Calculated properties

[PBE0-D3(BJ)/SMD//B3LYP-D4] hydrolytic cleavage of the scandium–oxygen bond of the Sc2O3 model compound Sc(OH)F(H2O)-OSc(OH)2(H2O) by H3O⁺ in aqueous acid, microsolvated by 3 additional H2O, c(etchant) = 1 mol/L, bond hydrolysis (remark: this method missed its lab check; the metal has fewer neighbors than in many solids, so may react far more easily than its film; the metal may hold too few waters; ωB97M-V's barriers on metals are below measured ones; forms with a further bridge, which can be much lower, were left out): activation free energy at 25 °C (largest rise from the reactants or any earlier minimum) = 50.1 kJ/mol, log10 of the reaction rate per bond in 1/s from the Eyring equation at 25 °C with 1 M etchant = 4.0
[r2SCAN-D4/SMD//B3LYP-D4] aqueous cleavage of the Sn-O bond of Sn(CH3)(OH)2-OSn(OH)2CH3 (a cluster model of a tin-oxo resist) by HF2⁻ with NH4⁺, reactants plus 3 explicit H2O, preformed etchant complex conc. 1 M, incoming group attaches to the metal first (remark: this method missed its lab check; the metal has fewer neighbors than in many solids, so may react far more easily than its film; the metal may hold too few waters; ωB97M-V's barriers on metals are below measured ones; forms with a further bridge, which can be much lower, were left out): activation free energy at 25 °C (largest rise from the reactants or any earlier minimum) = 41.8 kJ/mol, log10 k (Eyring, per bond, k in s⁻¹, 25 °C, 1 M preassociated etchant) = 5.5
[PBE0-D3(BJ)/SMD//B3LYP-D4] Si-Si bond cleavage by aqueous HF2⁻ at SiH2-SiH2 in the SiH2(SiH2)4 ring cluster model of amorphous silicon, associative pathway, 3 additional explicit waters, etchant concentration 1 mol/L (remark: this method missed its lab check; rough, as its top isn't a saddle): activation free energy at 25 °C (largest rise from the reactants or any earlier minimum) = 92.8 kJ/mol, log10 of the reaction rate per bond in 1/s from the Eyring equation at 25 °C with 1 M etchant = -3.5
[PBE0-D3(BJ)/SMD//B3LYP-D4] the aqueous cleavage of the Si-O bond of Si(CH=CH2)(OH)2-OSiH3 (a cluster model of a low-k film or a silane's monolayer) by HF with H3O⁺, 3 further explicit waters, etchant at 1 mol/L, its parts already together, associative path (remark: this method missed its lab check): activation free energy at 25 °C (largest rise from the reactants or any earlier minimum) = 66.7 kJ/mol, log10 k (Eyring, per bond, k in s⁻¹, 25 °C, 1 M preassociated etchant) = 1.1
[ωB97M-V/C-PCM//B3LYP-D4] Si–O bond cleavage in Si(OH)2F-OSiH3 (a cluster model of SiO2) by aqueous NH2OH attacking through its O atom, associative pathway, 3 additional explicit waters, etchant concentration 1 mol/L (remark: this method missed its lab check): activation free energy at 25 °C (largest rise from the reactants or any earlier minimum) = 77.7 kJ/mol, log10 of the reaction rate per bond in 1/s from the Eyring equation at 25 °C with 1 M etchant = -0.8
[ωB97M-V/SMD//B3LYP-D4] aqueous cleavage of the Si-O bond of Si(CH2Cl)(OH)2-OSiH3 (a cluster model of a low-k film or a silane's monolayer) by HF, associative pathway, 3 additional explicit waters, etchant concentration 1 mol/L (remark: this method missed its lab check): activation free energy at 25 °C (largest rise from the reactants or any earlier minimum) = 54.6 kJ/mol, log10 of the reaction rate per bond in 1/s from the Eyring equation at 25 °C with 1 M etchant = 3.2, log k_2 (Eyring, per bond, k_2 in M⁻¹ s⁻¹, 25 °C, infinite dilution) = 3.2
[ωB97M-V/C-PCM//B3LYP-D4] cleavage of the Si–O bond in Si(OSiH3)2(CH3)-OSiH3, a molecular model of low-k organosilicate glass, by the NH2O⁻ ion in water, associative pathway, 3 additional explicit waters, etchant concentration 1 mol/L (remark: this method missed its lab check): activation free energy at 25 °C (largest rise from the reactants or any earlier minimum) = 47.1 kJ/mol, log10 of the reaction rate per bond in 1/s from the Eyring equation at 25 °C with 1 M etchant = 4.5
[ωB97M-V/SMD//B3LYP-D4] splitting of the silicon model compound SiH(SiH3)(OH)-SiH3 at the Si-Si bond by the OH⁻ anion in water, associative pathway, 3 additional explicit waters, etchant concentration 1 mol/L (remark: this method missed its lab check): activation free energy at 25 °C (largest rise from the reactants or any earlier minimum) = 48.9 kJ/mol, log10 of the reaction rate per bond in 1/s from the Eyring equation at 25 °C with 1 M etchant = 4.2, log k_2 (Eyring, per bond, k_2 in M⁻¹ s⁻¹, 25 °C, infinite dilution) = 6.7
[r2SCAN-D4/SMD//B3LYP-D4] aqueous reaction Si(OH)3-NHSiH3 + OH⁻ (Si–N scission, SiN_x cluster model), associative pathway, 3 additional explicit waters, etchant concentration 1 mol/L (remark: this method missed its lab check; ωB97M-V's Si-N barriers are far below those from measured etch rates): activation free energy at 25 °C (largest rise from the reactants or any earlier minimum) = 52.4 kJ/mol, log10 of the reaction rate per bond in 1/s from the Eyring equation at 25 °C with 1 M etchant = 3.6
[ωB97M-V/C-PCM//B3LYP-D4] the aqueous cleavage of the Si-N bond of Si(NH2)2(OH)-NHSiH3 (a cluster model of silicon nitride) by F⁻, 3 further explicit waters, etchant at 1 mol/L, an alternative to the lowest path found, associative path (remark: this method missed its lab check; ωB97M-V's Si-N barriers are far below those from measured etch rates): activation free energy at 25 °C (largest rise from the reactants or any earlier minimum) = 81.4 kJ/mol
[DLPNO-CCSD(T)/CBS//B3LYP-D4 plus ωB97M-V/SMD solvation] splitting of the silicon model compound Si(SiH3)2(OH)-SiH3 at the Si-Si bond by the HF2⁻ anion in water, 1 further explicit water, etchant at 1 mol/L, associative path (remark: this method missed its lab check; rough, as its top isn't a saddle; with so few waters the separated reactants lie too high, so the etchant seems too reactive): activation free energy at 25 °C (largest rise from the reactants or any earlier minimum) = 82.1 kJ/mol, log10 of the reaction rate per bond in 1/s from the Eyring equation at 25 °C with 1 M etchant = -1.6
[PBE0-D3(BJ)/SMD//B3LYP-D4] aqueous cleavage of the Si-H bond of Si(BH3⁻)(SiH3)(OH)-H (a cluster model of silicon with boron) by OH⁻, associative pathway, 3 additional explicit waters, etchant concentration 1 mol/L (remark: this method missed its lab check; continuum solvation is poor at so high a charge): activation free energy at 25 °C (largest rise from the reactants or any earlier minimum) = 77.6 kJ/mol, log10 of the reaction rate per bond in 1/s from the Eyring equation at 25 °C with 1 M etchant = -0.8
[ωB97M-V/C-PCM//B3LYP-D4] aqueous cleavage of the P-O bond of [PH(O)2-OPH(O)2]²⁻ by water, in neat water with 3 additional explicit waters, associative route (remark: this method missed its lab check; continuum solvation is poor at so high a charge): activation free energy at 25 °C (largest rise from the reactants or any earlier minimum) = 128.1 kJ/mol, log10(k_Eyring/s⁻¹) per bond at 25 °C in pure water = -9.6
[PBE0-D3(BJ)/SMD//B3LYP-D4] aqueous cleavage of the Si-O bond of Si(CH=CH2)(OH)2-OSiH3 (a cluster model of a low-k film or a silane's monolayer) by water (helped by H3PO4), extra explicit waters: 3, etchant: 1 M, mechanism: direct (no adduct), path: alternative to the lowest found (remark: this method missed its lab check): activation free energy at 25 °C (largest rise from the reactants or any earlier minimum) = 91.7 kJ/mol
[r2SCAN-D4/SMD//B3LYP-D4] F⁻-mediated splitting of Si(OH)3-OSiH3 (SiO2 model cluster) at its Si–O bond under aqueous conditions, associative pathway, 3 additional explicit waters, etchant concentration 1 mol/L (remark: this method missed its lab check): activation free energy at 25 °C (largest rise from the reactants or any earlier minimum) = 48.9 kJ/mol, log10 of the reaction rate per bond in 1/s from the Eyring equation at 25 °C with 1 M etchant = 4.2
[LC-ωPBE-D3(BJ)/SMD//B3LYP-D4] splitting of the Si–N linkage of Si(OSiH3)2(NH2)-NHSiH3 (a molecular model of silicon oxynitride) by the HF2⁻ anion in aqueous media, associative pathway, 3 additional explicit waters, etchant concentration 1 mol/L (remark: this method missed its lab check; probably overstates the barrier, as another protonated group would leave first; ωB97M-V's Si-N barriers are far below those from measured etch rates): activation free energy at 25 °C (largest rise from the reactants or any earlier minimum) = 50.5 kJ/mol, log10 of the reaction rate per bond in 1/s from the Eyring equation at 25 °C with 1 M etchant = 3.9